Compound	Space group	Functional	Incompressibility [GPa]
ZrAu	P4/nmm	r2SCAN meta-GGA	137